RhIrTiMg [F-43m], Ag_Rh, substitution level 1/8 | r²SCAN+SOC | density of states within about 0.4 eV of the Fermi energy 0.338 states/eV per atom
SnHgAg₂Se₂Te₂ [Fmm2], Cd_Hg, substitution level 1/4 | DFT (LDA) | density of states within about 0.4 eV of the Fermi energy 0.171 states/eV per atom
LaPt2Si2 [Fmmm] | r²SCAN+SOC (remark: doubtful: it relaxed to a cell whose proportions differ from the given one's by over 8%) | density of states within about 0.4 eV of the Fermi energy 0.496 states/eV per atom
RuMoTi₂ [P4/mmm], neutral V_Mo, simulation box of 32 atoms | DFT-r2SCAN | density of states within about 0.4 eV of the Fermi energy 0.897 states/eV per atom